Computed values

Formula, Space group, System, Functional, Remark, Result
GaEt3 adsorbed on bare MgO(100), -, "coverage 0.71 per nm², intact", r2SCAN+rVV10, -, "distortion energy of the surface on adsorption 0.23 eV; distortion energy of the adsorbate, E_dist,ads 0.54 eV; interaction energy (E_int) of the distorted fragments, adsorbate and surface -2.24 eV; nonlocal vdW term of the adsorption energy -0.52 eV"
monolayer TiOCl2 (NbOI2 type), -, "coherent switching, fixed cell", DFT-PBEsol, not checked against measurements, energy barrier for polarization switching 102.74 meV per 8-atom cell
hydroxylated α-Al2O3(0001) surface with 15.3 bridging OH groups per nm², -, "N atom (in a molecule with no bond to the surface; bonded to 2 C and Hf; one of 4 alike) of intact adsorbed Hf(NEt2)4, areal coverage of 0.73 per square nanometer", r2SCAN on r2SCAN+rVV10 geometries, -, "ground-state partial charge on N from Bader analysis -1.31 e; net Bader charge of the core-ionized nitrogen atom, core-hole charge included -1.20 e; number of electrons gained by the adsorbate on core-hole formation from Bader analysis, which overestimates the charge transfer 0.08; initial-state ΔBE(N 1s) range across like atoms (max − min) 0.26 eV"
CO* → C* + O* on CO-precovered Ir(111) (7.8 CO/nm²), -, lateral cell area: 1.03 nm², harmonic transition-state theory on rev-vdW-DF2, "this method missed its lab check on clean surfaces' barriers; the layer rearranges into a higher form than its reference, and a lower one may exist", "log10 k_fwd (s⁻¹) at 200 °C -22.2; log10 k_fwd (s⁻¹) at 300 °C -16.2; log10 k_fwd (s⁻¹) at 400 °C -11.9; common logarithm of the rate constant of the back reaction in s⁻¹ per site, at 300 °C and unit coverages -3.2; log₁₀ of the reaction probability per gas-surface collision at 300 °C, without blocking by the layer -18.4"
hydrolytic cleavage of the silicon–oxygen bond of the SiO2 model compound SiF3-OSi(OH)3 by H2O in an aqueous medium, -, "1 extra explicit H2O, pure water with no added etchant, stepwise via adduct", r2SCAN-D4/SMD//B3LYP-D4, this method missed its lab check; the vibrations don't confirm a saddle, "ΔG(TS3, H transfer) vs. separated reactants at 25 °C 41.3 kJ/mol"
"In-Ga-Zn oxide (amorphous, 1:4:1 metal atomic ratio)", -, "O atom (bonded to 3 Ga; 2.85 Å from the defect) at interstitial H (charge -1; as H on metal; nearest metals Ga at 1.5 Å, Ga at 2.6 Å, Ga at 2.6 Å, In at 2.9 Å and Zn at 3.2 Å)", HSE06 on r2SCAN geometries, "such values missed their lab check; a learned potential made the glass; usually not the lowest form at this charge; includes a lasting rearrangement of the glass; the sign means little, as η is near 1", ¹⁷O quadrupole coupling C_Q (eQV_zz/h) 5.00 MHz
NiCl2(10-14), -, "ligand transfer Cl* + Ga(CH3)3 → CH3* + GaCl(CH3)2, which hands CH3 to a top Ni atom (originally bonded to 5 Cl), 1.44 nm² cell", r2SCAN+rVV10, the saddle may be that of another motion, "C-Ni separation at the saddle point (bond formed in the reaction) 1.97 Å; Ga-Cl separation at the saddle point (bond formed in the reaction) 2.28 Å; interatomic Ga-C distance in the activated complex (bond cleaved by the reaction) 3.95 Å; Cl-Ni interatomic distance at the saddle point, shorter of two bonds the reaction breaks 2.36 Å; Cl-Ni interatomic distance at the saddle point, longer of two bonds the reaction breaks 3.48 Å; lower bound on the imaginary frequency of the first-order saddle point 39 cm^-1"
3C-carborundum, F-43m, "gold on the carbon site, charge +1, defect conc. 1E20 cm-3, w/o free-carrier scattering", HSE06 (partly with r2SCAN force constants) + T-matrix and Boltzmann transport, "the same calculation in r2SCAN missed its lab check on dopants that give free carriers; the defect's scattering is probably a little low; rough, as its electronic state depends on the k-points; the force constants are rough", κL reduction at room temperature 73 %; additional thermal resistivity at room temperature 5.1 m K/kW
hexagonal lanthanum sesquioxide, -, "strontium on the lanthanum site neighboring aluminum on the lanthanum site, charge -1, C1 but nearly Cs symmetry, local vibrational mode: the highest of 4, mainly a stretch of O-Al", DFT-r2SCAN, -, mode kinetic energy fraction on O at 1.79 Å from the defect's Al 0.45; fraction of the mode's kinetic energy localized on the defect's Al atom 0.42; fractional contribution to the mode's kinetic energy from the larger contributor of 2 oxygen atoms 1.80 Å from the defect's aluminum 0.04; proportion of the vibrational mode's kinetic energy carried by an O neighbour 1.80 Å away from the Al of the defect (lesser share of 2 such neighbours) 0.03; tilt of the defect Al atom's oscillation direction away from the c-axis 82 °
titanium, P6_3/mmc, "iridium diffusing by the vacancy mechanism, on the Ti sublattice, in a pair with one Ti vacancy", RPBE on r2SCAN geometries, not checked against measurements, solute–vacancy binding energy (positive = attractive) 0.28 eV
bare Mo(110) slab, -, "C atom (in C14H20HfO; bonded to 2 C and Hf, and to Mo of the surface) of reacted Hf(MeCp)2Me(OMe) (rearranged), areal coverage of 0.65 per square nanometer", PBEsol ΔSCF on r2SCAN+rVV10 geometries, not checked against measurements; other products may be lower, "core-level C 1s binding-energy shift (relative to C bonded to H, 2 C and Hf in gaseous Hf(MeCp)2Me(OMe), a mean over 4 such atoms, after adding the adsorbate-free surface's work function) -1.69 eV"
an O vacancy with added H near the interface of amorphous La2O3 on amorphous SiO2, -, 1.8 Å into the amorphous La2O3 from interface 1, DFT-HSE06, one site in one model; the passivant doesn't stay bonded at the defect; this method missed its lab check, "isotropic hyperfine coupling constant A_iso of the 139La nucleus with the most spin density, charge state +2 475.3 MHz"
HfO2, Pca21, "C on O's site next to Si on Hf's site, charge +1, spin 1/2, on the O site with 4 Hf at a mean 2.18 Å, about C1 symmetry, nucleus: C with 1 O at 1.43 Å, 1 Si at 1.85 Å and 2 Hf at 2.35 to 2.82 Å, part of the defect and with the most spin", DFT-HSE06, the electron may be partly the host's own, ¹³C hyperfine A-tensor eigenvalue closest to zero 19.9 MHz; principal ¹³C hyperfine coupling constant of intermediate magnitude 24.9 MHz; ¹³C hyperfine principal value Azz (largest in magnitude) 229 MHz; core spin-polarisation contribution to the ¹³C Fermi contact term -79.6 MHz
otherwise bare GaAs (110) face strained −3.0% parallel to the surface, -, "reaction CH3* + H* → CH4(g) (recombinative desorption) at two bonded surface atoms (Ga-CH3 and As-H), lateral cell area of 1.27 nm²", r2SCAN+rVV10, not checked against measurements, E_rxn to fully separated products -0.23 eV; reaction energy with products still adsorbed -0.40 eV; energy cost of desorbing the gaseous product from the surface 0.17 eV
copper on the indium site with added hydrogen near the interface of a-HfO2 on a-In2O3, -, "in the amorphous In2O3, 3.2 Å away from interface 1", DFT-HSE06, one site in one model; a metastable level; the glass itself may hold the carrier; includes a wider rearrangement of the stack; involves a charge at which the stack's own anions bond to each other; its depth differs with its charge; not checked against measurements, thermodynamic transition level ε(+3/+2) relative to the valence band maximum of amorphous In2O3 1.54 eV
missing O atom near the interface of noncrystalline Al2O3 with the β-Ga2O3(-201) surface, -, "1.1 Å into the amorphous Al2O3 from interface 1, at a site bonded to 3 Al, Fermi level at the VBM of β-Ga2O3, against O2 molecules", DFT-r2SCAN, one site in one model; not checked against measurements, E_f (q = +1) 4.35 eV; E_f (q = 0) 6.87 eV
the product complex of the gas-phase ligand exchange NiCl2 + Zn(C2H5)2 → Ni(C2H5)Cl + Zn(C2H5)Cl, -, triplet, PW6B95-D3(BJ)//ωB97X-D3(BJ), not checked against measurements, "enthalpy minus the summed enthalpies of the isolated reactants, all at 298 K -136.5 kJ/mol"
amorphous InGaZnO4 with 6.9 OH/nm², -, "band of the Hf-O stretch of O bonded to Hf and In (mixed with the In-O stretch of O bonded to Hf and In; one mode per cell) at the reacting site after the step O-H* + O-HfCl3* → (O)2HfCl2* + HCl (earlier: HfCl4 binds at O-H and loses Cl as HCl), A_cell = 1.2 nm²", DFT-PBEsol, "one small patch, and a learned potential made the glass; the product may have lower forms", ⟨d⟩ of the stretching bonds 1.868 Å
gaseous Fe(C8H18N3)2(tmeda) (C8H18N3 has SMILES CC(C)(C)N=N[N-]C(C)(C)C), -, "from the C2/c crystal, 2 f.u. per primitive cell", r2SCAN on an unrelaxed geometry taken from a crystal, -, E(S = 1) − E(S = 2) 78 kJ/mol; E(S = 0) − E(S = 2) 132 kJ/mol
am-SiO2 with 4.1 F per nm² of surface, -, "ligand transfer F* + AlCl2(CH3) → Cl* + AlFCl(CH3), which hands Cl to a top Si atom (originally bonded to 3 O and 1 F), A = 1.45 nm² per surface cell", r2SCAN+rVV10, "not checked against measurements; one patch of a glass that a learned potential made; the surface is metastable, as it has a lower form", "adsorption energy before reaction (negative if bound) -0.86 eV; reaction energy from the separated reactants to the separated products 0.33 eV; reaction energy from the separated reactants to the adsorbed products, before desorption -0.76 eV; desorption energy of the gaseous reaction product 1.09 eV"
SiH3SiHSiH3* on Si-terminated tetragonal MoSi2(112) with F* preadsorbed at 14.5 nm⁻², -, lateral cell area: 1.24 nm², rev-vdW-DF2, "the surface itself rearranges; the layer rearranges into a higher form than its reference, and a lower one may exist; the layer has a lower arrangement that the search missed; may include a further rebuilding of the surface", sum of net atomic Bader charges over the adsorbate 0.36 e; adsorption-induced work function change -0.72 eV; highest harmonic wavenumber of the adsorbate 2205 cm^-1
"reactant-side complex (gas-phase ligand exchange, RhCl3 + BBr3 → RhBrCl2 + BBr2Cl)", -, calculated as a singlet, ωB97X-D3(BJ), -, Rh–Br distance for the extra bond between the two reactants 2.63 Å; MBO of the extra Rh–Br bond between the two reactants 0.37; Hirshfeld charge of the first reactant fragment -0.37 e
"heavily tin-doped InAs (F-43m, 1.1×10²¹ dopant atoms/cm³ on 6.25% of the arsenic sites)", -, "periodic dopant array, charge state q = 0, cell fixed to the undoped r2SCAN+rVV10 lattice, no SOC", HSE06 on r2SCAN geometries, not checked against measurements, "depth of EF below the valence-band edge for rigid undoped-host bands with the same hole count 0.295 eV; DOS at the Fermi level in the rigid-band approximation (undoped host, same hole density) 6e+21 per eV per cm³"
polar orthorhombic (Pca21) HfO2 with Mg on 3.12% of the cation sites and W on 3.12% of the cation sites, -, "stress-free, single Hf30MgWO64 special quasirandom structure, collective polarization reversal through the nonpolar tetragonal intermediate", DFT-r2SCAN, "not checked against measurements; the tetragonal structure is no minimum here, so the path may pass by others", "polarization switching barrier 73.4 meV per formula unit; ΔE(reversed − initial), same dopant site occupancy -1.5 meV per formula unit; ½ΔP on switching, c-axis component 51.2 μC cm⁻²"